DFT results

KGaH2 (Cmcm) / r²SCAN / lattice constant a: 5.389 Å / lattice constant b: 11.81 Å / lattice constant c: 4.520 Å / density: 2.559 g/cm³ / mean distance to the nearest neighbour: 1.904 Å
GaAl5Sb6 (C222) / LDA / computed band gap: 0.9 eV
Li2MgCl4 (Cmmm) / r²SCAN / mean electron mass: 0.41 m_e
MoCuAl (P4/nmm) / r²SCAN / volume: 14 Å³/atom
CoPdP (P4/nmm) / LDA (VWN) / density of states within about 0.2 eV of the Fermi level: 0.262 states/eV per atom
Ta3WV4Ge4 (I4mm) / MACE-MPA-0 (machine-learned potential) (remark: doubtful: the cell is unstable against strain in DFT) / shear modulus (Hill average): 77.30 GPa / Young's modulus (Hill average): 206.5 GPa / Poisson's ratio (Hill average): 0.336 / longitudinal speed of sound in a polycrystal: 5.253 km/s / transverse speed of sound in a polycrystal: 2.612 km/s / elastic Debye temperature: 354.6 K
ordered Sn0.125Si0.875 (P-4m2), in the unit cell of GeSi7 / HSE12 / computed band gap: 0.9 eV
RbMgAgTe2 (I-4m2) / PBEsol / volume: 31 Å³/atom
Sn3S2Se4 (Cm), biaxially strained by +1% in the (001) plane / r²SCAN+D3(BJ) / lattice constant a: 14.06 Å / lattice constant b: 3.809 Å / lattice constant c: 8.910 Å / density: 5.317 g/cm³ / mean distance to the nearest neighbour: 2.640 Å / shortest distance from S to its first shell of neighbours: 2.577 Å
AlB2-type ZrB2 (P6/mmm) / rev-vdW-DF2 (remark: without LO-TO splitting) / top optical phonon: 772 cm-1
L12 TiCo3 (Pm-3m), biaxially strained by +1.2% in the (110) plane / WC / computed band gap: 0.0 eV
ordered Rb0.5Na0.25Li0.25Br (P4mm) / BEEF-vdW (remark: doubtful: the cell and its end members may not have kept one structure) / energy of mixing from RbLiBr2 and RbNaBr2 in the P4/nmm structure: 4.946 meV/atom